Computed values

Calculations on Sr3YMoO6 (R-3c) with DFT-r2SCAN yield a theoretical minimum direct band gap of 1.37 eV.